Simulation summary

loss of bromine from Al(CH₃CH(CH₂)CH₃)2Br* to form Al(CH₃CH(CH₂)CH₃)2* and Br* on aluminum-terminated Al₃Ta(110)
functional: harmonic transition-state theory on optB88-vdW//rev-vdW-DF2
remark: the same calculation in rev-vdW-DF2 missed its lab check on barriers
log10 of the forward rate constant in s⁻¹ (200 °C): 10.1
log10 of the forward rate constant in s⁻¹ (300 °C): 10.6
log10 of the forward rate constant in s⁻¹ (400 °C): 10.9
log10 of the backward rate constant in s⁻¹ (300 °C, per site at unit coverages): 11.3
log10 of the reaction probability per collision from the gas (300 °C): 0.0

surface step CHCHCHCHC(ads) → CHCHCHC(ads) + CH(ads) on CsCl-structured RuSi(110) with mixed Ru/Si termination
functional: harmonic transition-state theory on rev-vdW-DF2
remark: this method missed its lab check on barriers; the surface itself rearranges
log10 of the forward rate constant in s⁻¹ (200 °C): 1.1
log10 of the forward rate constant in s⁻¹ (300 °C): 3.1
log10 of the forward rate constant in s⁻¹ (400 °C): 4.6